With r2SCAN, we obtain for Sc12CuIn3 intermetallic (P4/mmm, No. 123) a DOS within ~0.4 eV of EF of 0.933 states/eV per atom and a largest on-site spin moment of 0.562 Bohr magnetons. With PBEsol, we obtain for an aluminum dopant on a nickel site (AlNi) (next to 1 Co, 1 Ge, 7 Ni and 4 Si) in CoNi7Si2Ge2 (Pm, No. 6) (1 in every 14 substituted) a DOS within ~0.4 eV of EF of 0.476 states/eV per atom. With vdW-DF2, we obtain for Pt2Si (I4/mmm) a DOS within ~0.4 eV of EF of 0.276 states/eV per atom. With WC, we obtain for Ti3Ir2CuGaAl2 (Amm2) a DOS within ~0.4 eV of EF of 0.523 states/eV per atom. Calculations on MoIr2Rh4Ga intermetallic (P4/mmm, No. 123) with vdW-DF-cx yield a DOS within ~0.4 eV of EF of 0.701 states/eV per atom. With HSE06, we obtain for the barium lanthanum oxide Ba3LaO4 (C2/m, No. 12) a DOS within ~0.4 eV of EF of 0.209 states/eV per atom. Calculations on a copper dopant on a platinum site (CuPt) (site 1 of 3) in Sr2Pt4Zn3Ga intermetallic (C222, No. 21) (1 in every 12 substituted) with r2SCAN yield a DOS within ~0.4 eV of EF of 0.359 states/eV per atom. With PBEsol, we obtain for a neutral silver-on-calcium antisite (AgCa) in CaYAgIn intermetallic (F-43m, No. 216) (simulation box of 32 atoms) a DOS within ~0.4 eV of EF of 0.558 states/eV per atom. Calculations on the europium iron silicide EuFe2Si2 (I4/mmm, No. 139) with r2SCAN (remark: doubtful: it relaxed to a cell whose proportions differ from the given one's by over 8%) yield a DOS within ~0.4 eV of EF of 1.521 states/eV per atom, an electron spin polarization in an energy window around EF of 62.81 %, a Voigt–Reuss–Hill shear modulus of 61.22 GPa, a polycrystalline Young's modulus (Hill) of 152.5 GPa, a largest on-site spin moment of 6.643 Bohr magnetons and a ν_VRH of 0.245. With r2SCAN, we obtain for a neutral missing silicon atom (VSi) in zirconium palladium silicide ZrPd2Si2 (I4/mmm, No. 139) (simulation box of 25 atoms) a DOS within ~0.4 eV of EF of 0.507 states/eV per atom. Calculations on YCuZnAl2 intermetallic (I4mm, No. 107) with r2SCAN (remark: doubtful: the average over energy may be far from the value at the Fermi level itself, and can even change the other way) yield a DOS within ~0.4 eV of EF of 0.354 states/eV per atom. Calculations on a neutral platinum-on-silicon antisite (PtSi) (site 3 of 3) in yttrium iridium platinum silicide Y2Ir3PtSi4 (P-4m2, No. 115) (simulation box of 30 atoms) with PBEsol yield a DOS within ~0.4 eV of EF of 0.496 states/eV per atom. With HSE06, we obtain for Ni6Ag2SnPb11 intermetallic (Pm, No. 6) a DOS within ~0.4 eV of EF of 0.391 states/eV per atom. With LDA, we obtain for the barium scandium oxide BaScO3 (Pm-3m, No. 221) a DOS within ~0.4 eV of EF of 0.997 states/eV per atom. Calculations on the aluminum platinum phosphide AlPt5P (P4/mmm, No. 123) with PBEsol yield a DOS within ~0.4 eV of EF of 0.202 states/eV per atom. With r2SCAN, we obtain for a zinc dopant on an aluminum site (ZnAl) (site 3 of 3) in Ca2Ag4Al5 intermetallic (Fmmm, No. 69) (1 in every 15 substituted) a DOS within ~0.4 eV of EF of 0.301 states/eV per atom. Calculations on the scandium nickel gallium silicide Sc4Ni4Ga3Si (P2/m, No. 10) with PBEsol yield a DOS within ~0.4 eV of EF of 0.739 states/eV per atom, a Voigt–Reuss–Hill shear modulus of 72.55 GPa, a polycrystalline Young's modulus (Hill) of 184.3 GPa, a maximum zone-centre vibrational frequency of the computational cell of 374.5 cm^-1, an enthalpy of mixing ΔH_mix from the Imma end members ScNiGa and ScNiSi of 0.925 meV/atom and a ν_VRH of 0.270. Calculations on a neutral Ga vacancy (site 1 of 4) in Y2ScGa9 (P4/mmm) (24-atom cell) with r2SCAN yield a DOS within ~0.4 eV of EF of 0.361 states/eV per atom. With r2SCAN, we obtain for Cu substituting for Rh in La2RhZn3 (Pmm2) (1 in 4) a DOS within ~0.4 eV of EF of 0.726 states/eV per atom. Calculations on Rh12CoNi3 intermetallic (P4/mmm, No. 123) with OFR2 yield a DOS within ~0.4 eV of EF of 1.370 states/eV per atom, an electron spin polarization in an energy window around EF of -7.96 % and a largest on-site spin moment of 1.934 Bohr magnetons. With BEEF-vdW, we obtain for a neutral missing antimony atom (VSb) in barium indium antimonide BaIn2Sb (P4mm, No. 99) (simulation box of 32 atoms) a DOS within ~0.4 eV of EF of 0.371 states/eV per atom. Calculations on a manganese dopant on a titanium site (MnTi) (site 2 of 2) in titanium chromium nitride Ti3CrN4 (Pmmm, No. 47) (1 in every 12 substituted) with r2SCAN yield a DOS within ~0.4 eV of EF of 0.361 states/eV per atom, an electron spin polarization in an energy window around EF of -7.50 %, a net spin magnetic moment per cell of 13.11 Bohr magnetons and a largest on-site spin moment of 3.816 Bohr magnetons. Calculations on a neutral Au vacancy in AuCu (Pmma) (32-atom cell) with r2SCAN+rVV10 yield a DOS within ~0.4 eV of EF of 0.280 states/eV per atom. Calculations on Hf4AuC2S (P-6m2, No. 187) with OFR2 yield a DOS within ~0.4 eV of EF of 0.430 states/eV per atom.